Within r2SCAN+rVV10 with PBEsol's Born charges and ε∞, rutile TiO2 with 1 Al for Ti and 1 F for O in 8 formula units (lowest arrangement found, (110) film at 0% biaxial strain, space group Cm, the ideal rutile cell's axes a ≤ b, single domain at 0 K and fixed strain) (remark: this method missed its lab check; the cell is polar, so this may be a frozen ferroelectric's response; undoped rutile TiO2 comes out much too soft) is found to have a mean static dielectric constant ε0 of 90.5, a zero-frequency dielectric constant for E ⊥ film plane of 83.2, an a-axis static dielectric constant of 77.2, a static permittivity εb of 77.2 and a static k value in the c direction of 117. Within DFT (LDA), Ga-doped monoclinic Hf0.5Zr0.5O2 (P21/c) with Ga on 12.5% of cation sites and charge-compensating vacancies on 3.12% of O sites (coherent with the (001) plane of the polar phase at -2% biaxial strain, in its own most stable orientation, one SQS supercell (Hf14Zr14Ga4O62)) (remark: not checked against measurements) is found to have an average clamped static dielectric constant of 17.4, a static εzz at fixed strain, z along the film normal, the long axis along z and the twofold axis normal to z of 15.4, a mean high-frequency relative permittivity of 5.03, a lowest eigenvalue of the clamped static dielectric tensor of 15.2, an intermediate principal component of the static permittivity tensor (clamped) of 17.8 and an ε_max^S (static, largest principal value) of 19.0. a (001) superlattice of anatase TiO2 and ZrO2 (1 and 1 cation planes in turn, stress-free, space group C2, the ideal anatase cell's axes a ≤ b, single domain at 0 K and fixed strain) was studied in DFT-PBEsol (remark: the same calculation in r2SCAN+rVV10 missed its lab check; the cell is polar, so this may be a frozen ferroelectric's response), where its mean static dielectric constant ε0 equals 36.4, its static dielectric constant along the stacking direction equals 27.0, its a-axis static dielectric constant equals 41.0, its static permittivity εb equals 41.0 and its static k value in the c direction equals 27.3. a rutile TiO2 supercell (8 formula units) with 3 Ge substituting for Ti (one quasi-random cell, stress-free, space group C2/m, the ideal rutile cell's axes a ≤ b, single domain at 0 K and fixed strain) was studied in r2SCAN+rVV10 with PBEsol's Born charges and ε∞ (remark: this method missed its lab check; undoped rutile TiO2 comes out much too soft), where its mean static dielectric constant ε0 equals 52.4, its a-axis static dielectric constant equals 56.7, its static permittivity εb equals 56.7 and its static k value in the c direction equals 43.6.